First-principles data

Q: What does DFT-r2SCAN give for FeNi6Ti (#123)?
A: The titanium 3d density of states at the Fermi energy per eV per titanium atom is 0.18, the iron 3d density of states at the Fermi energy per eV per iron atom is 0.18 and the nickel 3d density of states at the Fermi energy per eV per nickel atom is 0.66.

Task: estimate the DFT-r2SCAN result for Fe2NiRh (#65).
Answer: iron 3d density of states at the Fermi energy per eV per iron atom 0.89, nickel 3d density of states at the Fermi energy per eV per nickel atom 0.54 and rhodium 4d density of states at the Fermi energy per eV per rhodium atom 0.31

Task: estimate the DFT-r2SCAN result for Zr4IrAu (P4/mmm).
Answer: zirconium 4d density of states at the Fermi energy per eV per zirconium atom 0.48, iridium 5d density of states at the Fermi energy per eV per iridium atom 0.77 and gold 5d density of states at the Fermi energy per eV per gold atom 0.080

Task: estimate the DFT-r2SCAN result for Cu3TaZn2 (#123).
Answer: tantalum 5d density of states at the Fermi energy per eV per tantalum atom 0.95, copper 3d density of states at the Fermi energy per eV per copper atom 0.10 and zinc 3d density of states at the Fermi energy per eV per zinc atom 0.007

Q: What does DFT-r2SCAN give for LaPPtRh (#129)?
A: The lanthanum 5d density of states at the Fermi energy per eV per lanthanum atom is 0.41, the lanthanum 4f density of states at the Fermi energy per eV per lanthanum atom is 0.087, the rhodium 4d density of states at the Fermi energy per eV per rhodium atom is 0.82, the platinum 5d density of states at the Fermi energy per eV per platinum atom is 0.17 and the phosphorus 3p density of states at the Fermi energy per eV per phosphorus atom is 0.38.

Task: estimate the DFT-r2SCAN result for Mg8YZn4 (#139).
Answer: yttrium 4d density of states at the Fermi energy per eV per yttrium atom 0.99 and zinc 3d density of states at the Fermi energy per eV per zinc atom 0.005

Q: What does DFT-r2SCAN give for κ-Mo4PZr9?
A: The zirconium 4d density of states at the Fermi energy per eV per zirconium atom is 0.70, the molybdenum 4d density of states at the Fermi energy per eV per molybdenum atom is 0.59 and the phosphorus 3p density of states at the Fermi energy per eV per phosphorus atom is 0.098.

Task: estimate the DFT-r2SCAN result for Y3CuS (Pnma).
Answer: yttrium 4d density of states at the Fermi energy per eV per yttrium atom 0.62, copper 3d density of states at the Fermi energy per eV per copper atom 0.060 and sulfur 3p density of states at the Fermi energy per eV per sulfur atom 0.042

Task: estimate the DFT-r2SCAN result for CuMg14Y (#187).
Answer: yttrium 4d density of states at the Fermi energy per eV per yttrium atom 2.08 and copper 3d density of states at the Fermi energy per eV per copper atom 0.057

Q: What does DFT-r2SCAN give for AuGa4NiY2 (#38)?
A: The yttrium 4d density of states at the Fermi energy per eV per yttrium atom is 0.40, the nickel 3d density of states at the Fermi energy per eV per nickel atom is 0.26, the gold 5d density of states at the Fermi energy per eV per gold atom is 0.058, the gallium 4s density of states at the Fermi energy per eV per gallium atom is 0.017 and the gallium 4p density of states at the Fermi energy per eV per gallium atom is 0.14.

Q: What does DFT-r2SCAN give for Sr3YZn4 (#123)?
A: The strontium 4d density of states at the Fermi energy per eV per strontium atom is 0.68, the yttrium 4d density of states at the Fermi energy per eV per yttrium atom is 1.04 and the zinc 3d density of states at the Fermi energy per eV per zinc atom is 0.007.

Task: estimate the DFT-r2SCAN result for Zn5Ga2 (Ibam).
Answer: zinc 3d density of states at the Fermi energy per eV per zinc atom 0.008, gallium 4s density of states at the Fermi energy per eV per gallium atom 0.097 and gallium 4p density of states at the Fermi energy per eV per gallium atom 0.33

Q: What does DFT-r2SCAN give for LaMgPd2 (Pmmn)?
A: The lanthanum 5d density of states at the Fermi energy per eV per lanthanum atom is 0.77, the lanthanum 4f density of states at the Fermi energy per eV per lanthanum atom is 0.064 and the palladium 4d density of states at the Fermi energy per eV per palladium atom is 0.11.

Task: estimate the DFT-r2SCAN result for Al2GaNi6 (#164).
Answer: nickel 3d density of states at the Fermi energy per eV per nickel atom 0.74, gallium 4s density of states at the Fermi energy per eV per gallium atom 0.041, gallium 4p density of states at the Fermi energy per eV per gallium atom 0.27 and aluminum 3p density of states at the Fermi energy per eV per aluminum atom 0.23

Q: What does DFT-r2SCAN give for LuNiOsSi2 (#119)?
A: The lutetium 5d density of states at the Fermi energy per eV per lutetium atom is 0.51, the lutetium 4f density of states at the Fermi energy per eV per lutetium atom is 0.003, the nickel 3d density of states at the Fermi energy per eV per nickel atom is 0.28, the osmium 5d density of states at the Fermi energy per eV per osmium atom is 0.47 and the silicon 3p density of states at the Fermi energy per eV per silicon atom is 0.17.

Task: estimate the DFT-r2SCAN result for Al8CeCo2 (#55).
Answer: cerium 5d density of states at the Fermi energy per eV per cerium atom 0.49, cerium 4f density of states at the Fermi energy per eV per cerium atom 0.94, cobalt 3d density of states at the Fermi energy per eV per cobalt atom 0.55 and aluminum 3p density of states at the Fermi energy per eV per aluminum atom 0.16